Calculated properties

bare Cu(111), reaction Ru(dmbd)(CO)3 → Ru(dmbd)(CO)2* + CO* (Ru(dmbd)(CO)3 = tricarbonyl(2,3-dimethylbutadiene)ruthenium) at a full inhibitor layer of acetic acid (bound by AcOH → C2H3O2* + ½ H2; 6.7 per nm²), less one molecule per cell,, 1.48 nm² cell by r²SCAN+rVV10 (remark: a surface atom is drawn up, over an unknown barrier; an unconfirmed saddle) => Bader charge on the reacting Cu atom in the transition state 0.84 e, Bader charge on the reacting Ru atom in the transition state 0.76 e, Bader charge on the reacting C atom in the transition state 0.96 e